DFT results

With transition-state theory on r2SCAN+rVV10, we obtain for the reaction MoO2Cl2 → MoO2Cl* + Cl* at a full inhibitor layer of butanethiol (bound by BuSH → C4H9S* + ½ H2; 5.0 per nm²) on Mo(110) surface covered by half a monolayer of oxygen on triply coordinated sites in a (2×1) pattern (1.82 nm² cell, gas at 10 Pa) (remark: not checked against measurements; from a constrained structure, not a true saddle; the inhibitors move aside, over an unknown barrier; the top may be a constrained point on the way into the layer; with estimated vibrations) a log10 of the prefactor of the reaction from the adsorbed state in s⁻¹ (400 °C) of 12.2 and a log10 of the rate constant of the reaction from the adsorbed state in s⁻¹ (400 °C) of 4.7.